1. orthorhombic PdF<sub>2</sub> (Pbca, #61): RPBE//rev-vdW-DF2 (remark: not checked against measurements; counts from a falsely ferromagnetic state of an element; open d shells are described poorly without a U) enthalpy of formation at 298 K from solid Pd and F<sub>2</sub> gas at 1 bar (harmonic approximation) -1.000 eV atom⁻¹
2. Co at the Σ11 (113)[1-10] symmetric tilt grain boundary in fcc Rh, Rh-site substitution, solute areal density 8.35 nm⁻²: DFT-PBEsol μ(Co solute) 1.73 μ_B
3. plasma-free ALD of Ru metal on Ru(0001) by successive pulses of RuCl4, HI and H2, doses: 10 Pa for 2 s then 100 Pa for 10 s then 100 Pa for 10 s, with 5 s purges: a mean-field microkinetic model on optB88-vdW//rev-vdW-DF2 (worse than guessing on published processes) (remark: this model missed its lab check) T<sub>low</sub> of the atomic layer deposition window, scanned from 50 to 400 °C 75 °C, ALD process window, max. temperature (50–400 °C scanned) 250 °C
4. gaseous GaF3(SMe2)⁺, doublet, in loosely held pieces, cation of: (dimethyl sulfide)trifluorogallium: ωB97X-D3(BJ) ZPE 2.243 eV
5. orthorhombic Ru<sub>2</sub>P (Pnma, #62): RPBE//rev-vdW-DF2 (remark: not checked against measurements; has imaginary modes) ΔG<sub>f</sub> at T = 200 °C (harmonic, reference states: solid Ru, black P) -0.406 eV atom⁻¹, ΔG<sub>f</sub> at T = 300 °C (harmonic, reference states: solid Ru, black P) -0.408 eV atom⁻¹, ΔG<sub>f</sub> at T = 400 °C (harmonic, reference states: solid Ru, black P) -0.410 eV atom⁻¹
6. the gas-phase addition RuOF4 + H2 → RuH(OH)F4: transition-state theory with Eckart tunneling on PW6B95-D3(BJ)//ωB97X-D3(BJ) (remark: not checked against measurements; spin-contaminated; needs a change of spin, so may be far slower; may be far slower at low pressure; a path in another spin may be far faster) log10 of the high-pressure rate constant k<sub>∞</sub> (cm³ molecule⁻¹ s⁻¹) on the singlet potential energy surface at T = 100 °C -39.4, log10 of the high-pressure rate constant k<sub>∞</sub> (cm³ molecule⁻¹ s⁻¹) on the singlet potential energy surface at T = 200 °C -33.9, log10 of the high-pressure rate constant k<sub>∞</sub> (cm³ molecule⁻¹ s⁻¹) on the singlet potential energy surface at T = 300 °C -30.1, log10 of the high-pressure rate constant k<sub>∞</sub> (cm³ molecule⁻¹ s⁻¹) on the singlet potential energy surface at T = 400 °C -27.4
7. a-SiO<sub>2</sub> (4.1 OH/nm²), etch step (*O)2SiF2 + PF5(g) → (*O)SiF3 + *OPF4 (PF5 breaking the Si-O back bond; once the site has reacted with 1 HF), reacting Si: initial d(Si-F) = 1.57, 1.58 Å, d(Si-O) = 1.59, 1.61 Å, 1.59 Å bond broken, 1.45 nm² supercell: transition-state theory on r²SCAN+rVV10 (remark: this method missed its lab check on barriers; one patch of a glass that a learned potential made; one site of one small amorphous model; the surface is metastable, as it has a lower form) log10 of the forward rate per vacant site (s⁻¹) from the gas at a reactant partial pressure of 1 Torr and 25 °C -12.9, log10 of the forward rate per vacant site (s⁻¹) from the gas at a reactant partial pressure of 1 Torr and 250 °C -7.5, log10 of the forward rate per vacant site (s⁻¹) from the gas at a reactant partial pressure of 1 Torr and 600 °C -4.4, log10 of the forward rate constant (s⁻¹) at 25 °C, starting from the adsorbed reactant -10.3, log10 of the forward rate constant (s⁻¹) at 250 °C, starting from the adsorbed reactant -1.3, log10 of the forward rate constant (s⁻¹) at 600 °C, starting from the adsorbed reactant 3.5
8. bare W(110) surface, reaction [S]* + Hf(OiPr)4 → OiPr* + [S]Hf(OiPr)3* (Hf(OiPr)4 = tetraisopropoxohafnium) at a full inhibitor layer of butanethiol (bound by BuSH → C4H9* + S* + ½ H2; 2.7 per nm²), 1.48 nm² of surface per supercell: rev-vdW-DF2//r²SCAN+rVV10 (remark: not checked against measurements) energy of the adsorbed products relative to the separated reactants 0.18 eV, reaction energy between isolated reactants and isolated products 4.38 eV
9. gaseous Rh(dmae), name: (2-dimethylaminoethoxo)rhodium: ωB97X-D3(BJ) (remark: a ground state's spin is unsure) ZPE 3.963 eV
10. gaseous Ir(MeCp)(CO), name: carbonyl(methylcyclopentadienyl)iridium: ωB97M-V//ωB97X-D3(BJ) Ir 5d character of the added electron's orbital in the geometry-optimised anion 52 %, C 2p character of the added electron's orbital in the geometry-optimised anion 38 %, O 2p character of the added electron's orbital in the geometry-optimised anion 7 %, RMS orbital radius of the additional electron in the relaxed negative ion 1.9 angstrom
11. gas-phase oxidative-addition pathway from RhCl(PF3)2 + H2O to RhH(OH)Cl(PF3)2: r²SCAN-D4//ωB97X-D3(BJ) (remark: the same calculation in ωB97M-V missed its lab check on transition metals' reaction enthalpies; a species has a lower, rearranged form) heat of reaction ΔH at 298 K -8.3 kJ mol⁻¹
12. amorphous WO3 with 4.1 OH per nm² (a model of tungsten's native oxide) versus amorphous SiO2 with 4.1 OH per nm², initial uptake of (ethylcyclopentadienyl)(pyrrolyl)ruthenium with no inhibitor, precursor at 10 Pa: transition-state theory on HSE06-D3(BJ)//r²SCAN+rVV10 (no better than guessing on published processes) (remark: r2SCAN+rVV10 missed its lab check on sticking probabilities; first steps on ideal surfaces, not a film's selectivity; one patch of a glass that a learned potential made; the slab has a lower form; this approach missed its lab check on selectivity; uptake on SiO2 is rough) decimal log of the ratio of uptake rates on oxidized W and on SiO<sub>2</sub> at 350 °C 4.4
13. a free-standing (010) film of 6 cation layers cut from polar orthorhombic (Pca21) ZrO2, polar axis c, with 1 NH3 taken up on each face per 27 Å² cell: r²SCAN+rVV10 (remark: not checked against measurements) surface energy per unit area (mean of both faces, relative to the crystal and free NH3 at 0 K) 1.1 J/m², excess energy over the bulk monoclinic (P21/c) polymorph and free NH<sub>3</sub> molecules at 0 K 353.6 meV per cation, polymorph energy of the bulk from which the slab was cut, measured from the monoclinic (P21/c) bulk 34.8 meV per cation, reaction energy per NH<sub>3</sub> taken up by the bare film (negative if exothermic) -1.590 eV
14. AlAs, silicon-on-aluminum substitution (Si<sub>Al</sub>), charge +1, atom: Al with 4 As at 2.45 to 2.50 Å, 4.0 Å from the defect: PBEsol ΔSCF on r²SCAN geometries (remark: such values missed their lab check, which had only other elements) Al 2p BE shift vs. pristine crystal 0.33 eV
15. cubic Ag (Fm-3m, #225), adsorbed Cl* on the (111) facet, Cl adsorbed at the close-packed B step (triangular microfacet) of unreconstructed stepped (332) with 13.2 Å wide terraces, coordinated to 2 edge Ag, one adsorbate every 8.6 Å along the step: DFT-PBEsol height relative to the unrelaxed step edge 1.73 angstrom, lateral position relative to the bulk-terminated step edge (lower-terrace side positive) 0.73 angstrom, nearest Cl–Ag separation 2.46 angstrom
16. gaseous GeMe3(OAc)⁺, doublet, cation of: (acetato)trimethylgermane: ωB97X-D3(BJ) shortest central atom–ligand distance d(Ge–C) 1.914 angstrom, longest center-to-ligand Ge–C distance 2.505 angstrom, shortest central atom–ligand distance d(Ge–O) 1.910 angstrom, longest center-to-ligand Ge–O distance 1.981 angstrom, smallest angle subtended at germanium by two bonded carbon atoms 91 °, widest C–Ge–C angle 130 °
17. a-InGaZnO (In:Ga:Zn = 2:1:1), O atom (bonded to 2 In and 1 Ga; 2.68 Å from the defect) at interstitial H (charge -1; as H on metal; nearest metals Zn at 1.6 Å, In at 2.0 Å, In at 2.4 Å, Zn at 2.8 Å and Ga at 3.7 Å): LAK on r²SCAN geometries (remark: such values missed their lab check; a learned potential made the glass; usually not the lowest form at this charge; includes a lasting rearrangement of the glass) ¹⁷O quadrupolar coupling constant C_Q 5.03 MHz
18. the reaction CHCHCHCC* → CHCHCH* + C2* on Si-terminated CoSi2(111): r²SCAN+rVV10//rev-vdW-DF2 (remark: the same calculation in rev-vdW-DF2 missed its lab check) E<sub>TS</sub> − E<sub>IS</sub>, with the adsorbed reactant as initial state 1.24 eV
19. oxidation by aqueous H<sub>2</sub>O<sub>2</sub> of the Si–Si bond in silicon modeled as a Si(OH)<sub>3</sub>–SiH<sub>3</sub> cluster, explicit solvation by 2 extra waters, 1 molar etchant, oxidation in more than one elementary step: ωB97M-V/C-PCM//B3LYP-D4 (remark: this method missed its lab check) Gibbs free energy of the reactant complex relative to the separated reactants at 25 °C 15.9 kJ mol⁻¹, relative Gibbs energy of intermediate 1 (adduct, 25 °C, separated reactants = 0) 86.8 kJ mol⁻¹, ΔG(separated reactants → adduct Int2) at 25 °C 54.8 kJ mol⁻¹, Gibbs energy of the third transition state relative to the separated reactants (Si-O forms, Si-Si breaks, O-O breaks and H transfer, 25 °C) 91.8 kJ/mol, G(product complex) − G(separated reactants) at 25 °C -543.3 kJ mol⁻¹
20. Si(110) covered with hydrogen except at the reacting site, band of the antisymmetric deformation of SiH3 bonded to Si (2 modes per cell) at the reacting site after the step SiH4(g) → SiH3* + H* (at two bonded surface atoms (bare Si and bare Si)), computational cell 1.3 nm² in area: DFT-PBEsol (remark: not checked against measurements; the product may have lower forms; rough, from few k-points) IR band intensity per simulation cell (sum over both field directions parallel to the surface) 150 km/mol
21. tolbachite (CuCl<sub>2</sub>): rev-vdW-DF2 (remark: open d shells are described poorly without a U; on a k-mesh that can miss the band edges) computed E<sub>gap</sub> 0.0 eV
22. a-InGaO (In:Ga = 1:1), Ga atom (bonded to 6 O; to 5 O without the defect; 2.58 Å from the defect) at interstitial H (charge -1; as a hydroxyl; nearest metals Ga at 2.4 Å, Ga at 2.4 Å, Ga at 2.6 Å, In at 2.9 Å and In at 3.1 Å): DFT (r2SCAN) (remark: such values missed their lab check; a learned potential made the glass; it may ionize in a larger cell; metals trap two of the electrons, and in HSE06 such forms are almost never as stable as charge +1; includes a lasting rearrangement of the glass) C_Q(⁷¹Ga) -4.1 MHz, asymmetry η<sub>Q</sub> of the quadrupole coupling tensor 0.24
23. amorphous Si:H at 10 at.% H concentration (cell composition H<sub>12</sub>Si<sub>108</sub>), one Ne atom, bottleneck of one supercell, 11-atom Si ring, centered 1.47 Å from the nearest atom of the pristine host, shortest guest–host distance 2.11 Å for Ne···H: transition-state theory on r²SCAN+rVV10 (remark: not checked against measurements; a learned potential made the glass; the top is approximate, as no saddle converged; uncertain by an order of magnitude or more; a real film may be far more permeable) common logarithm of that cell's permeation coefficient in mol/(m s Pa) for a dilute gas at 25 °C -37.6, common logarithm of that cell's permeation coefficient in mol/(m s Pa) for a dilute gas at 200 °C -28.8, common logarithm of that cell's permeation coefficient in mol/(m s Pa) for a dilute gas at 400 °C -24.4
24. an O vacancy near the interface of HfO2/SiO2 on Si(001), 4.5 Å into the amorphous HfO2 from interface 2, the first interface of SiO2 with HfO2, total charge +1, reaction: H in the O vacancy → the vacancy + H on a nearby anion: r²SCAN + transition-state theory with a kT/h prefactor (remark: one path at one site in one model; not checked against measurements) log10 of the zero-point-energy-corrected forward reaction frequency in Hz (s⁻¹) at 125 °C -11.2, log10 of the zero-point-energy-corrected forward reaction frequency in Hz (s⁻¹) at 400 °C -1.1, log10(k<sub>rev</sub>/s⁻¹) with zero-point energy correction at 125 °C 8.1, log10(k<sub>rev</sub>/s⁻¹) with zero-point energy correction at 400 °C 10.3